Calculated properties

compound & symmetry & theory & enthalpy of formation [eV atom⁻¹] \\
\hline
Zr5NbC2As2 & Amm2, No. 38 & DFT-PBEsol & -1.01 \\
Hf5MoRu4 & P4/mmm, No. 123 & DFT-r2SCAN & -0.69 \\